Calculated properties

| crystal | case | functional | remark | result |
|---|---|---|---|---|
| amorphous InGaZnO4 generated with a cooling rate of 270 K/ps | O atom (bonded to 3 Ga at 1.85 to 1.98 Å), pristine, quenched model 6 | r²SCAN | such values missed their lab check; a learned potential made the glass | quadrupole coupling C_Q of ¹⁷O 4.82 MHz; field-gradient asymmetry η 0.49 |
| methylated amorphous SiO2 with 2.8 Si-CH3/nm² and 1.4 OH/nm² (model of SiOCH) | reaction BuSH → SBu* + H* (by S-H scission, opening one of the surface's Si-O bonds; BuSH = butanethiol), surface cell area 1.45 nm² | HSE06-D3(BJ)//r²SCAN+rVV10 | r2SCAN+rVV10 missed its lab check on barriers; one patch of a glass that a learned potential made; the slab may have a lower form | activation barrier (from the adsorbed state) 1.46 eV; transition-state energy (relative to the separated reactants) 0.58 eV |